Simulation summary

We ran optB88-vdW//rev-vdW-DF2 on the reaction Co(acac)* → Co(CH3C(O)CHC(CH2)O)* + H* on Co(0001) (acac: acetylacetonate) (remark: this method puts whole depositions too far uphill) and found that its ΔE_r (each adsorbed species calculated separately) is -0.26 eV.

We ran ωB97M-V without VV10//ωB97X-D3(BJ) on gaseous ReH3 (name: rhenium trihydride) (remark: not checked against measurements; a ground state's spin is unsure) and found that its average static electronic dipole polarizability is 7.13 Å^3.